{"formula": "Hf₃Ti₂S₄Se₆", "case": "Nb_Ti (next to 1 S and 5 Se) in a sheet, 1 of 4 replaced", "xc": "GGA-PBEsol", "E_vac − EF [eV]": 5.34}
{"formula": "MgMnSi(100) surface", "sg": "P4/nmm, #129", "case": "3.8 Å slab", "xc": "PBEsol+SOC", "E_vac − EF [eV]": 4.22}
{"formula": "C14 Laves phase GdOs₂(10-10) surface", "case": "13.7 Å slab", "xc": "GGA-PBEsol", "E_vac − EF [eV]": 3.12}
{"formula": "OsSbTe(001) surface", "sg": "P2₁/c, #14", "case": "9.2 Å slab", "xc": "GGA-PBEsol", "E_vac − EF [eV]": 4.67}
{"formula": "MnFe2Ni", "sg": "P4mm", "case": "(110) surface, 5.2 Å film", "xc": "HSE06", "E_vac − EF [eV]": 4.21}
{"formula": "Co₃PdNi₂(110) surface", "sg": "P4/mmm, #123", "case": "3.5 Å slab", "xc": "r²SCAN", "E_vac − EF [eV]": 4.75}
{"formula": "WCr", "sg": "Pm-3m", "case": "(110) surface, 10.6 Å film", "xc": "GGA-PBEsol", "E_vac − EF [eV]": 4.87}
{"formula": "LaRuGe", "sg": "P4/nmm", "case": "(100) surface, 17.2 Å film", "xc": "LDA", "E_vac − EF [eV]": 3.46}
{"formula": "VSnSe₄", "case": "atomically thin sheet", "xc": "mBEEF", "E_vac − EF [eV]": 6.06}
{"formula": "Sn2HgBi2", "sg": "P-1", "case": "(100) surface, 17.6 Å film", "xc": "GGA-PBEsol", "E_vac − EF [eV]": 4.10}
{"formula": "LaGe(100) surface", "sg": "Cmcm, #63", "case": "9.1 Å slab", "xc": "r²SCAN", "E_vac − EF [eV]": 3.11}
{"formula": "Zr₅In₃(110) surface", "sg": "Fmmm, #69", "case": "12.7 Å slab", "xc": "r2SCAN+rVV10", "E_vac − EF [eV]": 4.22}
{"formula": "Co₂Pt₃Ni₄(100) surface", "sg": "C2/m, #12", "case": "10.4 Å slab", "xc": "GGA-PBEsol", "E_vac − EF [eV]": 4.82}
{"formula": "Mg₄PdAu₂", "case": "film with its surfaces parallel to the (0001) planes, ~15 Å thick, indexed on the ordered crystal's axes, outermost Mg replaced by Al", "xc": "GGA-PBEsol", "E_vac − EF [eV]": 4.43}
{"formula": "Ru₂IrSi₃(101) surface", "sg": "P4/mmm, #123", "case": "5.6 Å slab", "xc": "mBEEF", "E_vac − EF [eV]": 4.64}
{"formula": "ScV₂Ga₄(101) surface", "sg": "I4/mmm, #139", "case": "4.0 Å slab", "xc": "HSE06", "E_vac − EF [eV]": 4.56}
{"formula": "TiTa₂WN₄(11-20) surface", "sg": "P3m1, #156", "case": "4.3 Å slab", "xc": "HSE06", "E_vac − EF [eV]": 4.12}
{"formula": "ZrPdGe(001) surface", "sg": "Pnma, #62", "case": "7.7 Å slab", "xc": "GGA-PBEsol", "E_vac − EF [eV]": 3.78}
{"formula": "ScPd₂Cu(100) surface", "sg": "I4/mmm, #139", "case": "8.0 Å slab", "xc": "HSEsol", "E_vac − EF [eV]": 3.95}
{"formula": "Ta2Nb5", "sg": "R-3m", "case": "(0001) surface, 13.3 Å film", "xc": "HSE12s", "E_vac − EF [eV]": 3.86}
{"formula": "Nb5Ga3", "sg": "I4/mcm", "case": "(101) surface, 11.3 Å film", "xc": "HSE06", "E_vac − EF [eV]": 4.01}
{"formula": "MgAu₃Zn₄(010) surface", "sg": "C2/m, #12", "case": "3.6 Å slab", "xc": "GGA-PBEsol", "E_vac − EF [eV]": 4.16}
{"formula": "BaAl₂Si₂(101) surface", "sg": "I4/mmm, #139", "case": "8.0 Å slab", "xc": "r²SCAN", "E_vac − EF [eV]": 4.12}
{"formula": "Ru2CoAl3", "sg": "P4/nmm", "case": "(100) surface, 10.4 Å film", "xc": "LDA", "E_vac − EF [eV]": 5.00}